First-principles data

DFT-HSE06 run on Mg3Y3Ir2Au (space group P-62m), (10-10) facet, 19.1-Å-thick slab (remark: doubtful: it includes the strain energy of another functional's geometry) finished: surface energy = 1.19 J/m2